ωB97M-V/SMD//B3LYP-D4 run on third transition state (TS3) for H2O2 cleaving the Hf-O bond of the Hf(OH)F2-OHf(OH)3 cluster model of HfO2 in aqueous solution, with the O-O bond of H2O2 retained, 3 further explicit waters, etchant at 1 mol/L, a path on which the metal first binds the new group; at this point: Hf-O breaks finished: Hf-O Wiberg bond order (bond to the leaving group) = 0.07, intrinsic atomic orbital charge on the central Hf = 1.83 e, intrinsic atomic orbital charge on the leaving O = -0.84 e